At the RPBE//r²SCAN+rVV10 level, the reaction O-Mn(iPr-amd)* + N2H4 → O-Mn(NHNH2)* + HiPr-amd (co-reactant's ligand exchange; following O-H* + Mn(iPr-amd)2 → O-Mn(iPr-amd)* + HiPr-amd; the grafted Mn is bonded to one O and one OH of the surface; iPr-amd = N,N'-diisopropylacetamidinato) on alpha-cristobalite SiO₂ (101) surface, single silanol coverage 4.9 /nm² (1.63 nm² cell) (remark: r2SCAN+rVV10 missed its lab check on barriers; a barrierless path may exist; a lower path may exist) shows an activation barrier relative to the adsorbed state of 0.42 eV, an ETS relative to separated reactants of -0.14 eV, a reverse reaction barrier relative to the adsorbed product state of 0.13 eV and an overall kinetic barrier for reaction and desorption (largest cumulative climb between any state and a later one) of 0.64 eV.